Computed values

Crystal & Symmetry & Method & Remark & top zone-centre optical mode [cm-1] \\
\hline
MnRhNiPb & F-43m & PET-OMat-S (machine-learned potential) & without LO-TO splitting & 177 \\